Crystal & Symmetry & Case & Method & Remark & Result \\
\hline
monoclinic HfO2 & P21/c & interstitial Ti, net spin 0 μB at charge +4 and 1 μB at charge +3 & HSE06 & such values missed their lab check & emission width at 0 K (electron capture at charge +4) 0.50 eV \\
wurtzite GaN & No. 186 & nitrogen vacancy, overall spin moment 1 μB when the defect charge is +2, 0 μB when it is +1 & DD-r2SCAN & one charge is never the lowest (negative U); such values missed their lab check & emission width at 0 K (electron capture at charge +2) 0.42 eV \\
alpha-Al$_{2}$O$_{3}$ & No. 167 & interstitial iridium atom, overall spin moment 1 μB when the defect charge is +2, 0 μB when it is +1 & HISS & such values missed their lab check & emission width at 0 K (electron capture at charge +2) 0.62 eV; emission width at 0 K (hole capture at charge +1) 0.67 eV \\
β-Si$_{3}$N$_{4}$ & - & antimony substitutional on nitrogen, N site surrounded by 3 Si atoms averaging 1.74 Å away, m$_{tot}$(q = +1) = 1 μB, m$_{tot}$(q = 0) = 0 μB & DD-r2SCAN & it has rearranged away from the named sites; one charge is never the lowest (negative U); such values missed their lab check & emission width at 0 K (electron capture at charge +1) 0.58 eV; emission width at 0 K (hole capture at charge 0) 0.54 eV \\
monoclinic ZrO$_{2}$ & - & ruthenium substitutional on zirconium, overall spin moment 2 μB when the defect charge is 0, 1 μB when it is -1 & HSE06 & such values missed their lab check & emission width at 0 K (electron capture at charge 0) 0.54 eV \\
InGaZnO$_{4}$ (indium gallium zinc oxide) & No. 10 & oxygen vacancy adjacent to an aluminum substitutional on zinc, ordered cation arrangement, at the O site with 3 In and 1 Zn nearest neighbours, mean distance 2.12 Å, net magnetization 1 μB in charge state +2 and 0 μB in charge state +1, metastable structure in charge state +1 & DD-r2SCAN & one charge is never the lowest (negative U); the pair isn't bound at some charges; such values missed their lab check & emission width at 0 K (hole capture at charge +1) 0.45 eV \\
C & Fd-3m & Al on C's site, net spin 1 μB at charge 0 and 0 μB at charge -1 & HSE06 & such values missed their lab check & emission width at 0 K (electron capture at charge 0) 0.41 eV \\
4H-SiC & - & calcium substitutional on silicon, at a cubic (k) Si lattice site, total spin moment 1 μB in the +1 charge state and 2 μB in the 0 charge state & r2SCAN & the spin is unsure; may be a broken-symmetry spin state; such values missed their lab check & emission width at 0 K (electron capture at charge +1) 0.28 eV \\
bixbyite In2O3 & Ia-3 & vacancy of In, on the In site with 6 O neighbours at a mean 2.19 Å, net spin 2 μB at charge +1 and 1 μB at charge 0 & HSE06 & the same atoms are lower as another defect; such values missed their lab check & emission width at 0 K (electron capture at charge +1) 0.48 eV \\
α-quartz SiO2 & P3221 & P on Si's site next to a vacancy of O, net spin 1 μB at charge 0 and 0 μB at charge -1, in a metastable form at charge -1 & HISS & such values missed their lab check & emission width at 0 K (hole capture at charge -1) 0.63 eV \\
beta-Ga$_{2}$O$_{3}$ & - & platinum substitutional on gallium, Ga site surrounded by 6 O atoms averaging 2.00 Å away, m$_{tot}$(q = 0) = 1 μB, m$_{tot}$(q = -1) = 0 μB & HISS & the host also self-traps holes; such values missed their lab check & emission width at 0 K (hole capture at charge -1) 0.59 eV \\
c-Si & - & interstitial hydrogen atom adjacent to a platinum substitutional, overall spin moment 1 μB when the defect charge is 0, 0 μB when it is -1 & HISS & the spin is unsure; such values missed their lab check & emission width at 0 K (hole capture at charge -1) 0.11 eV \\